## Fe2Ga (space group Cmmm), at 12 GPa
DFT (PBEsol) results
unit-cell edge length a: 3.960 Å
length of lattice vector b: 6.866 Å
c lattice constant: 2.455 Å
ρ: 9.027 g/cm^3
average distance from each atom to its closest neighbor: 2.340 Å
shortest Ga–X distance (X in the first shell): 2.455 Å